Computed values

CsLiPuCl6 (space group P-31c) by r2SCAN+rVV10 shifted to the HSE06 gap -> long-wavelength index of refraction 1.66, high-frequency dielectric constant ε_∞ 2.77, real part of the complex refractive index at 589 nm 1.70, optical birefringence (λ → ∞) 0.037, birefringence at 589 nm 0.048, Abbe value 24
FrLi2I3 (space group P-4m2) by r2SCAN+rVV10 shifted to the HSE06 gap -> long-wavelength index of refraction 1.84, high-frequency dielectric constant ε_∞ 3.38, real part of the complex refractive index at 589 nm 1.88, optical birefringence (λ → ∞) 0.002, birefringence at 589 nm 0.002, Abbe value 27
CsCuPS3 (space group P21/c, #14) by r2SCAN+rVV10 shifted to the HSE06 gap -> long-wavelength index of refraction 2.18, high-frequency dielectric constant ε_∞ 4.74, real part of the complex refractive index at 589 nm 2.27, optical birefringence (λ → ∞) 0.214, birefringence at 589 nm 0.250, Abbe value 18
Rb2CrBrCl3 (space group Aea2, #41) by r2SCAN+U+rVV10 shifted to the HSE06 gap -> long-wavelength index of refraction 1.78, high-frequency dielectric constant ε_∞ 3.16, real part of the complex refractive index at 589 nm 1.89, optical birefringence (λ → ∞) 0.134, birefringence at 589 nm 0.264, Abbe value 5.1
Rb2KRuF6 (space group C2/m, #12) by r2SCAN shifted to the HSE06 gap -> long-wavelength index of refraction 1.49, high-frequency dielectric constant ε_∞ 2.23, real part of the complex refractive index at 589 nm 1.50, optical birefringence (λ → ∞) 0.012, birefringence at 589 nm 0.013, photon energy at which the direct absorption coefficient reaches 1 μm⁻¹ 7.15 eV
K2BiScTe4 (space group P2/m, #10) by r2SCAN shifted to the HSE06 gap with spin–orbit coupling -> long-wavelength index of refraction 3.10, high-frequency dielectric constant ε_∞ 9.61, real part of the complex refractive index at 589 nm 4.03, optical birefringence (λ → ∞) 0.533, birefringence at 589 nm 1.633, photon energy at which the direct absorption coefficient reaches 1 μm⁻¹ 1.50 eV
HgCd2S3 (space group Cc) by r2SCAN+rVV10 shifted to the HSE06 gap -> long-wavelength index of refraction 2.47, high-frequency dielectric constant ε_∞ 6.10, real part of the complex refractive index at 589 nm 2.65, optical birefringence (λ → ∞) 0.007, birefringence at 589 nm 0.011, photon energy at which the direct absorption coefficient reaches 1 μm⁻¹ 1.54 eV
TlNdBr4 (space group C2/c, #15) by r2SCAN+rVV10 shifted to the HSE06 gap -> long-wavelength index of refraction 1.91, high-frequency dielectric constant ε_∞ 3.66, real part of the complex refractive index at 589 nm 1.97, optical birefringence (λ → ∞) 0.079, birefringence at 589 nm 0.092, Abbe value 22
RbPt(SO4)2 (space group P-1, #2) by r2SCAN shifted to the HSE06 gap -> long-wavelength index of refraction 1.95, high-frequency dielectric constant ε_∞ 3.80, real part of the complex refractive index at 589 nm 2.18, optical birefringence (λ → ∞) 0.453, birefringence at 589 nm 0.635, photon energy at which the direct absorption coefficient reaches 1 μm⁻¹ 1.81 eV
Rb2K2IrO4 (space group C2/m, #12) by r2SCAN shifted to the HSE06 gap -> long-wavelength index of refraction 1.87, high-frequency dielectric constant ε_∞ 3.48, real part of the complex refractive index at 589 nm 1.95, optical birefringence (λ → ∞) 0.258, birefringence at 589 nm 0.312, photon energy at which the direct absorption coefficient reaches 1 μm⁻¹ 2.38 eV
chromium dinitride (space group P-6m2, #187) by r2SCAN shifted to the HSE06 gap -> long-wavelength index of refraction 4.54, high-frequency dielectric constant ε_∞ 20.6, real part of the complex refractive index at 589 nm 5.21, optical birefringence (λ → ∞) 0.099, birefringence at 589 nm 0.774, photon energy at which the direct absorption coefficient reaches 1 μm⁻¹ 0.97 eV
Sr2As6O11 (space group P1, #1) by r2SCAN shifted to the HSE06 gap -> long-wavelength index of refraction 1.92, high-frequency dielectric constant ε_∞ 3.69, real part of the complex refractive index at 589 nm 1.97, optical birefringence (λ → ∞) 0.098, birefringence at 589 nm 0.108, Abbe value 28